Calculated properties

| formula | case | functional | remark | result |
|---|---|---|---|---|
| amorphous Al2O3 with 7.2 OH per nm² | reaction O-H* + Hf(MeCp)2Me(OMe) → O-Hf(MeCp)2(OMe)* + CH4 (Hf(MeCp)2Me(OMe) = methoxo(methyl)bis(methylcyclopentadienyl)hafnium), 2.22 nm² cell, gas at 10 Pa | transition-state theory on r²SCAN+rVV10 | this method missed its lab check on sticking probabilities; includes a rearrangement of the surface; one patch of a glass that a learned potential made; the slab has a lower form | log10(net TOF / s⁻¹) at 150 °C, without competing reactions 3.5; log10(net TOF / s⁻¹) at 250 °C, without competing reactions 1.8; log10(net TOF / s⁻¹) at 350 °C, without competing reactions 0.6; log10(net TOF / s⁻¹) at 450 °C, without competing reactions -0.2 |
| a-SiO2 slab with 4.1 surface OH per nm² | reaction Ru(tmm)(CO)3 → Ru(tmm)(CO)2* + CO (Ru(tmm)(CO)3 = tricarbonyl(trimethylenemethane)ruthenium) at a full inhibitor layer of HCOOH (bound by HCOOH + OH* → CHO2* + H2O; 4.1 per nm²), 1.45 nm² cell, gas at 10 Pa | transition-state theory on ωB97M-V//r²SCAN+rVV10 | not checked against measurements; an unconfirmed saddle; one patch of a glass that a learned potential made; the separated products may be too high; the slab has a lower form; with estimated vibrations | log10(net TOF / s⁻¹) at 150 °C, without competing reactions -14.5; log10(net TOF / s⁻¹) at 250 °C, without competing reactions -12.1; log10(net TOF / s⁻¹) at 350 °C, without competing reactions -10.4 |
| β-Si3N4(0001) with 6.0 OH/nm² and 6.0 NH/nm² | reaction O-H* + Hf(NMe2)4 → O-Hf(NMe2)3* + HNMe2 (Hf(NMe2)4 = tetrakis(dimethylamido)hafnium), 1.50 nm² cell, gas at 10 Pa | transition-state theory on r²SCAN+rVV10 | this method missed its lab check on sticking probabilities; a lower path may exist; the slab has a lower form | log10(net TOF / s⁻¹) at 150 °C, without competing reactions 4.1; log10(net TOF / s⁻¹) at 250 °C, without competing reactions 4.1; log10(net TOF / s⁻¹) at 350 °C, without competing reactions 4.0; log10(net TOF / s⁻¹) at 450 °C, without competing reactions 3.5 |
| bare TiN(100) slab | reaction [C6H3N3]H* + RuO4 → [C6H3N3]ORuO2(OH)* at a full inhibitor layer of benzotriazole (bound by benzotriazole → C6H4N3* + ½ H2; 5.0 per nm²), 1.78 nm² cell, gas at 10 Pa | transition-state theory on r²SCAN+rVV10 | not checked against measurements; from a constrained structure, not a true saddle; the adsorbed precursor is ionized, so this holds only at about one per cell; the true top may be higher; with estimated vibrations | log10(net TOF / s⁻¹) at 150 °C, without competing reactions 0.0; log10(net TOF / s⁻¹) at 250 °C, without competing reactions -0.2; log10(net TOF / s⁻¹) at 350 °C, without competing reactions -0.5 |
| a-HfO2 slab with 6.7 surface OH per nm² | reaction [CHO2]* + HfCp(NMe2)3 → NMe2* + [CHO2]Hf(C5H5)(NMe2)2* (HfCp(NMe2)3 = (cyclopentadienyl)tris(dimethylamido)hafnium) at a full inhibitor layer of HCOOH (bound by HCOOH + OH* → CHO2* + H2O; 6.7 per nm²), less one molecule per cell,, 1.19 nm² cell, gas at 10 Pa | transition-state theory on ωB97M-V//r²SCAN+rVV10 | not checked against measurements; from a constrained structure, not a true saddle; one patch of a glass that a learned potential made; the product can fall back, so it assumes a further step that takes 1 s; the top may be a constrained point on the way into the layer; with estimated vibrations | log10(net TOF / s⁻¹) at 150 °C, without competing reactions -4.0; log10(net TOF / s⁻¹) at 250 °C, without competing reactions -7.1; log10(net TOF / s⁻¹) at 350 °C, without competing reactions -9.2 |
| clean Mo(110) surface | reaction [C4H10O3P]* + Mo(cht)(CO)3 → [C4H10O3P]Mo(cht)(CO)2* + CO (Mo(cht)(CO)3 = tricarbonyl(cycloheptatriene)molybdenum) at a full inhibitor layer of butylphosphonic acid (bound by BuPO3H2 → PC4H10O3* + ½ H2; 5.9 per nm²), less one molecule per cell,, 1.54 nm² cell, gas at 10 Pa | transition-state theory on rev-vdW-DF2//r²SCAN+rVV10 | not checked against measurements; a structure isn't fully relaxed; from a constrained structure, not a true saddle; the final products' energy is unknown; the reference layer relaxed to a lower form; with estimated vibrations | log10(net TOF / s⁻¹) at 150 °C, without competing reactions -57.9; log10(net TOF / s⁻¹) at 250 °C, without competing reactions -47.7; log10(net TOF / s⁻¹) at 350 °C, without competing reactions -40.7 |
| clean Ru(0001) surface | reaction RuCpEt(CO)2 → Ru(C5H5)Et(CO)* + CO* (RuCpEt(CO)2 = dicarbonyl(cyclopentadienyl)(ethyl)ruthenium) at a full inhibitor layer of acetylacetone (enol) (bound by Hacac → C5H7O2* + ½ H2; 2.5 per nm²), less one molecule per cell,, 1.57 nm² cell, gas at 10 Pa | transition-state theory on r²SCAN+rVV10 | not checked against measurements; from a constrained structure, not a true saddle; the product can fall back, so it assumes a further step that takes 1 s; the top may be a constrained point on the way into the layer; with estimated vibrations | log10(net TOF / s⁻¹) at 150 °C, without competing reactions 2.9; log10(net TOF / s⁻¹) at 250 °C, without competing reactions 1.5; log10(net TOF / s⁻¹) at 350 °C, without competing reactions -0.8 |
| bare W(110) | reaction Mo(CO)6 → Mo(CO)5* + CO* at a full inhibitor layer of 2,2,6,6-tetramethyl-3,5-heptanedione (enol) (bound by Hthd → C11H19O2* + ½ H2; 1.3 per nm²), 1.48 nm² cell, gas at 10 Pa | transition-state theory on rev-vdW-DF2//r²SCAN+rVV10 | not checked against measurements; from a constrained structure, not a true saddle; its electronic state is in doubt; the rate leaves out the wait in a deeper state, so may be far too fast; the top may be a constrained point on the way into the layer; with estimated vibrations | log10(net TOF / s⁻¹) at 150 °C, without competing reactions -13.2; log10(net TOF / s⁻¹) at 250 °C, without competing reactions -11.1; log10(net TOF / s⁻¹) at 350 °C, without competing reactions -9.6 |